Computed values

Co4AlLiSe8 (F-43m)
functional: DFT-HSE06
calculated maximum gap around the Fermi energy: 1.185 eV
calculated HOMO-LUMO gap: 1.185 eV

ordered Sn0.5Ge0.25Si0.25O2 (Pm)
functional: vdW-DF-cx
remark: doubtful: it includes the strain energy of another functional's geometry
ΔHf: -1.86 eV/atom

Co8Nb3 (C2/m)
functional: SevenNet-0 (machine-learned potential)
minimum optical phonon frequency ω_min at the Γ point (imaginary modes negative): 69.96 cm⁻¹

dicopper oxide (Cu2O) (Pn-3m), (111) face, 5.0 Å thin film
functional: DFT-PBE
calculated electronic band gap: 0.75 eV
measured: bulk Cu2O (Pn-3m): band gap = 2.2 eV (direct)